Formula & Symmetry & Case & Theory & Result \\
\hline
Ga1 Ni2 O4 & I4$_1$/amd & point defect Ge$_{\mathrm{Ga}}$, 1 of 4 replaced & PBEsol & substitution energy 0.47 eV \\
C1 Ge2 Si13 & Cm & - & PBEsol & lattice constant a 16.39 Å; lattice constant b 3.761 Å; lattice constant c 12.52 Å \\
Ca1 Cu2 Zn2 & I4/mmm & point defect Ga$_{\mathrm{Zn}}$, 1 of 10 replaced & HISS & density of states within about 0.4 eV of the Fermi level 0.351 states/eV per atom \\
Ti2AlN & P63/mmc & Ga substituting for Al, 1 in 8 & PBEsol & substitution energy -0.19 eV \\
Pt2 W1 & Immm & (010) surface plane, 5.9 Å slab & PBEsol & work function 5.13 eV \\
Nb8 Sn1 & I4/mmm & - & PBEsol & energy of formation -0.05 eV/atom \\
Al1 Ga2 Sb3 & Cmc2$_1$ & (100) surface plane, 13.0 Å slab & HSE06 & computed smallest direct gap 1.654 eV \\
Bi2 La3 Se1 & P$\bar{3}$m1 & (10$\bar{1}$0) surface plane, 3.9 Å slab & HSE03 & computed band gap 0.00 eV \\